With HSE06, we obtain for interstitial tungsten diffusion in disilicon dinitride oxide (Cmc21, orthorhombic) (path: the lowest for long-range travel along one line, charge +2) (remark: a change of spin could lower the barrier; the supercell may bias an open shell's anisotropy; not checked against measurements) a dE_m/dε for in-plane biaxial strain, (001) plane (ε > 0 in tension) of -111 meV/% and a change in migration barrier per unit tensile strain, uniaxial stress along [100] of -17 meV/%.
Calculations on Ru migration by the interstitial mechanism in anatase TiO2 (I41/amd) (path: the lowest for long-range travel, charge +4) with r²SCAN (remark: a rival form or path lies close; the supercell may bias an open shell's anisotropy; not checked against measurements) yield a dE_m/dε for in-plane biaxial strain, (001) plane (ε > 0 in tension) of 153 meV/%, a minimum strain derivative of the migration barrier over orientations, uniaxial stress along [100] (tensile strain positive) of 17 meV/% and an upper limit over orientations of the slope of hopping barrier versus tensile strain, uniaxial loading along [100] of 107 meV/%.
With r²SCAN, we obtain for interstitial manganese diffusion in monoclinic zirconium oxide (path: the lowest for long-range travel along one line, charge +2) (remark: a change of spin could lower the barrier; a rival form or path lies close; the supercell may bias an open shell's anisotropy; not checked against measurements) a dE_m/dε for in-plane biaxial strain, (001) plane (ε > 0 in tension) of -47 meV/% and a change in migration barrier per unit tensile strain, uniaxial stress along [100] of 12 meV/%.